DFT results

Cs3RbK2Sb2 (space group P3m1) / DD-r2SCANH / calculated largest energy gap near the Fermi level 1.187 eV / calculated energy separation between the highest filled and lowest empty states 1.187 eV
Ir8Te3S9 (space group P1) / PET-OMAD-S+D3(BJ) (machine-learned potential) / Voigt–Reuss–Hill shear modulus 77.93 GPa / E_VRH 204.2 GPa / maximum phonon frequency at Γ (simulation cell) 437.4 cm⁻¹ / mixing enthalpy with respect to Pbcn Ir2S3 and Pbcn Ir2Te3 159.2 meV/atom / polycrystalline Poisson's ratio ν (Hill average) 0.310 / longitudinal wave velocity of the polycrystalline aggregate 5.096 km/s
Sr2PdNi3Sn4 intermetallic (space group P-4m2), neutral missing strontium atom (VSr), supercell size: 30 atoms, reference: pure elements / PBEsol / E_f 3.5 eV
KCuO2 (space group Cmcm), (100) surface, 8.9 Å film / HSE06 / VBM depth below vacuum 4.9 eV